First-principles data

r2SCAN shifted to the HSE06 gap predicts that K$_2$BeS$_2$ (space group Ibam, #72) has a refractive index for 589 nm light polarised parallel to the a-axis of 1.95, a n$_b$(589 nm) of 1.95 and a n (E ∥ c, λ = 589 nm) of 2.00.
r2SCAN shifted to the HSE06 gap predicts that Sr2AlSbS5 (space group Cmc2_1, No. 36) has a refractive index for 589 nm light polarised parallel to the a-axis of 2.86, a n$_b$(589 nm) of 2.60 and a n (E ∥ c, λ = 589 nm) of 2.75.
r2SCAN+rVV10 shifted to the HSE06 gap gives Ag2GeTe3 (space group Cc) a refractive index for 589 nm light polarised at an angle of 33° to the a-axis of 2.85, a principal refractive index at 589 nm (axis inclined 16° to c) of 3.12 and a n$_b$(589 nm) of 3.16.
r2SCAN+rVV10 shifted to the HSE06 gap gives RbVOCl$_4$ (space group C2, #5) a n$_b$(589 nm) of 1.90, a principal refractive index at 589 nm (axis inclined 31° to c) of 2.14 and a refractive index for 589 nm light polarised at an angle of 11° to the a-axis of 2.25.
r2SCAN shifted to the HSE06 gap predicts that YSnF$_7$ (space group P2$_1$, #4) has a refractive index for 589 nm light polarised at an angle of 16° to the a-axis of 1.45, a n$_b$(589 nm) of 1.45 and a principal refractive index at 589 nm (axis inclined 29° to c) of 1.46.
r2SCAN+U+rVV10 shifted to the HSE06 gap gives TlCo2SbCl8 (space group C2/m) a refractive index for 589 nm light polarised at an angle of 28° to the a-axis of 2.02, a n$_b$(589 nm) of 2.02 and a principal refractive index at 589 nm (axis inclined 19° to c) of 2.08.
r2SCAN shifted to the HSE06 gap+SOC predicts that K$_2$Sr$_2$UO$_6$ (space group C2/m, #12) has a refractive index along c* at a wavelength of 589 nm of 1.72, a refractive index for 589 nm light polarised parallel to the a-axis of 1.79 and a n$_b$(589 nm) of 1.81.
r2SCAN+U shifted to the HSE06 gap gives manganese metatitanate (space group R3c, #161) an index of refraction at 589 nm for light polarized perpendicular to the c-axis of 2.44 and a n (E ∥ c, λ = 589 nm) of 2.28. In experiments on MnTiO3 (pyrophanite, R-3), the refractive index is 2.481 (single crystal, at 589 nm, in the basal plane, natural mineral) and the refractive index is 2.21 (single crystal, at 589 nm, along c, natural mineral).
r2SCAN shifted to the HSE06 gap predicts that LiCaGdSe$_3$ (space group C2/m, #12) has a principal refractive index at 589 nm (axis inclined 10° to c) of 2.61, a refractive index for 589 nm light polarised at an angle of 24° to the a-axis of 2.67 and a n$_b$(589 nm) of 2.68.
r2SCAN+U shifted to the HSE06 gap predicts that cesium lithium cobalt oxide (Cs2LiCoO4) (space group Fddd, No. 70) has a refractive index for 589 nm light polarised parallel to the a-axis of 2.23, a n$_b$(589 nm) of 2.10 and a n (E ∥ c, λ = 589 nm) of 1.87.
r2SCAN+rVV10 shifted to the HSE06 gap gives RbTl$_2$NbBr$_8$ (space group P2/m, #10) a principal refractive index at 589 nm (axis inclined 4° to c) of 1.41, a n$_b$(589 nm) of 1.55 and an index of refraction at 589 nm approximately perpendicular to the bc-plane of 2.51.
r2SCAN+rVV10 shifted to the HSE06 gap predicts that C$_{16}$H$_{16}$N$_4$O$_6$S$_2$ (space group P$\bar{1}$, #2) has a refractive index at 589 nm in a direction 48° from the b axis of 1.68, a refractive index at 589 nm in a direction 42° from the b axis of 1.90 and a refractive index for 589 nm light polarised at an angle of 30° to the a-axis of 1.93.